Computed values

compound & space group & case & functional & remark & result \\
\hline
Si(100)-(2×1), with one I on each dimer atom & - & etch step (*Si)2(*SiI)SiI + HI(g) → (*Si)(*SiI)SiI2 + *SiH (HI breaking the Si-Si back bond), 1.18 nm² cell & r2SCAN+rVV10 & includes the strain of a crowded layer & Si-I distance at the transition state (a bond that the reaction forms) 2.87 Å; Si-H distance at the transition state (a bond that the reaction forms) 1.69 Å; I-H distance at the transition state (a bond that the reaction breaks) 2.27 Å; Si-Si distance at the transition state (a bond that the reaction breaks) 2.59 Å; lower bound on the transition state's imaginary frequency 290 cm-1 \\
Rh7B3 & No. 186 & - & RPBE//rev-vdW-DF2 & not checked against measurements & harmonic free energy of formation at 200 °C -0.286 eV/atom; harmonic free energy of formation at 300 °C -0.292 eV/atom; harmonic free energy of formation at 400 °C -0.297 eV/atom \\
thermal atomic layer deposition of RhSi from Rh(CH2CHCH2)3, SiCl4 and H2, in that order, on the silicon-terminated RhSi(011) surface (MnP structure, b < a < c) & - & doses: 10 Pa for 2 s then 100 Pa for 10 s then 100 Pa for 10 s, with 5 s purges & a mean-field microkinetic model on r2SCAN+rVV10//rev-vdW-DF2 (worse than guessing on published processes) & this model missed its lab check; growth from the precursor alone may be false; the precursor already loosens a ligand as it lands; the model has no sink for the precursor's carbon, so any that stays limits growth; self-limited growth, off the film's composition & net Rh growth per cycle (200 °C) 3.1 atoms/nm²; net Si growth per cycle (200 °C) 0.00 atoms/nm²; net Rh growth per cycle (300 °C) 3.0 atoms/nm²; net Si growth per cycle (300 °C) 0.024 atoms/nm² \\
a-InZnO (In:Zn = 1:1) & - & O atom (bonded to 1 In and 3 Zn at 1.94 to 2.29 Å), defect-free, quenched sample 1 & r2SCAN with semicore states & such values missed their lab check; a learned potential made the glass & quadrupole coupling C_Q of ¹⁷O -2.16 MHz \\
MoCl5(ads) on β-Si3N4(0001), surface termination 6.0 NH2/nm² + 6.0 NH/nm² & - & coverage 0.67 per nm², intact & rev-vdW-DF2//r2SCAN+rVV10 & not checked against measurements; the gap nearly closes, so it's sensitive to the cell and method & adsorption energy (negative if bound) -1.31 eV \\
bare Cu(111) & - & reaction SiMe2(nBu)(NMe2) → C8H20NSi* + H* (by C-H scission; SiMe2(nBu)(NMe2) = butyl(dimethylamino)dimethylsilane), 1.48 nm² cell & RPBE//r2SCAN+rVV10 & not checked against measurements & reaction energy (from the separated reactants to the adsorbed products, with the surface annealed) 1.82 eV \\
B2 LuZn & No. 221 & r2SCAN structure & r2SCAN + SOC & - & product ρλ of resistivity and mean free path (constant mean free path) 11.3 ×10⁻¹⁶ Ω m² \\
SiC & No. 216 & silicon vacancy in the silicon core of the Lomer dislocation, Burgers vector 1/2⟨110⟩, line along ⟨110⟩, glide plane (001), core structure: 5/7 ring, one defect per 12.3 Å of line & r²SCAN & not checked against measurements; the crystal between the cell's cores is strongly sheared; a neighbour fills the vacancy at the core or in the bulk & transition level above the bulk valence band (+2/+1, at the core) 0.65 eV; transition level above the bulk valence band (+1/0, at the core) 1.39 eV; transition level above the bulk valence band (+2/+1, in the bulk) 1.03 eV; transition level above the bulk valence band (+1/-1, in the bulk) 1.50 eV \\
CH3C-covered Ru(10-11) & - & 0.93 nm² cell & optB88-vdW//rev-vdW-DF2 & - & mean formation energy per adsorbate (8.6 per nm², against CH4(g) and H2(g)) 0.90 eV; mean formation energy per adsorbate (9.7 per nm², against CH4(g) and H2(g)) 1.10 eV; mean formation energy per adsorbate (10.8 per nm², against CH4(g) and H2(g)) 1.29 eV \\
low quartz (SiO2) & - & Ga_{Si}-N_{O} pair, charge 0, spin 1, about C1 symmetry, nucleus: O with 2 Si at 1.59 to 1.62 Å, 2.63 Å from the atom with the most spin & r2SCAN on HSE06 geometries & in a test radical the isotropic part was over 25% off the all-electron value & isotropic ¹⁷O hyperfine coupling a -9.08 MHz; axial ¹⁷O hyperfine coupling b (A∥ = a + 2b) -3.06 MHz \\
rock-salt MgO & - & point defect Ba_{Mg}, with the pure elements as reservoirs & r2SCAN with HSE06 band edges & not converged with the cell's size; not checked against measurements & formation energy with Fermi level in mid gap 5.96 eV; most stable charge with Fermi level in mid gap 0.00 e \\
SiHCl2* → SiCl2* + H* on the Si-terminated Mo5Si3(110) surface & - & - & harmonic transition-state theory on r2SCAN+rVV10//rev-vdW-DF2 & the same calculation in rev-vdW-DF2 missed its lab check on barriers & log10 of the forward rate constant in s⁻¹ (200 °C) 5.5; log10 of the forward rate constant in s⁻¹ (300 °C) 6.9; log10 of the forward rate constant in s⁻¹ (400 °C) 7.8; log10 of the backward rate constant in s⁻¹ (300 °C, per site at unit coverages) 5.5 \\